Calculated properties

ωB97X-D3(BJ) run on transition structure for formation of TiHCl3 and BH2CH3 via gas-phase ligand exchange of Ti(CH3)Cl3 with BH3, along the singlet reaction coordinate finished: bond-breaking Ti···C distance = 2.04 Å, Mayer bond order for the Ti-C bond being cleaved = 1.14, bond-breaking B···H distance = 1.20 Å, Mayer bond order for the B-H bond being cleaved = 0.92, Ti···H separation in the nascent bond = 2.71 Å, Mayer bond order between the bond-forming Ti and H atoms = 0.05
PBE0-D3(BJ) run on gaseous TiEtCl3 finished: Ti-C internuclear separation (center-ligand) = 2.022 Å, Ti-Cl internuclear separation (center-ligand) = 2.183 Å, intrinsic atomic orbital (IAO) charge of the central Ti atom = 1.24 e, Bader charge of the central Ti atom = 1.99 e
PBE0-D3(BJ) run on gaseous TiMe finished: Ti-C internuclear separation (center-ligand) = 2.107 Å, intrinsic atomic orbital (IAO) charge of the central Ti atom = 0.46 e, Bader charge of the central Ti atom = 0.60 e
ωB97X-D3(BJ) run on silyl-transfer reaction Ti(CH3)Cl3 + SiH4 → Ti(SiH3)Cl3 + CH4 in the gas phase finished: Ti–C interatomic distance for the bond that reacts in the first reactant = 2.01 Å, Ti–C Mayer bond order in the first reactant (reacting bond) = 1.20, Ti Hirshfeld charge (first reactant) = 0.45 e, separation between the H and Si atoms of the second reactant's reacting bond = 1.48 Å, MBO(H–Si) for the reacting bond in the second reactant = 0.96
ωB97X-D3(BJ) run on transition state of the gas-phase silylation Ti(N(CH3)2)3Cp + SiH4 → Ti(N(CH3)2)3(SiH3) + CpH, along the singlet reaction coordinate finished: bond-breaking Ti···C distance = 2.44 Å, Mayer bond order for the Ti-C bond being cleaved = 0.73, bond-breaking H···Si distance = 2.07 Å, Mayer bond order for the H-Si bond being cleaved = 0.27, Ti···Si separation in the nascent bond = 2.69 Å, Mayer bond order between the bond-forming Ti and Si atoms = 0.60
ωB97X-D3(BJ) run on gaseous Ti(CF3)(OMe)3⁺, doublet, cation of: trimethoxo(trifluoromethyl)titanium finished: central atom–ligand distance d(Ti–C) = 2.563 Å, central atom–ligand distance d(Ti–O) = 1.732 Å, smallest C–Ti–O bond angle = 98 degrees, largest angle subtended at Ti by C and O = 100 degrees, θ(O–Ti–O) = 118 degrees
ωB97X-D3(BJ) run on gaseous Ti(CF3)Cl3⁺, doublet, rearranged, cation of: trichloro(trifluoromethyl)titanium finished: internuclear separation R(Ti–C) = 2.259 Å, minimum Ti-Cl distance = 2.126 Å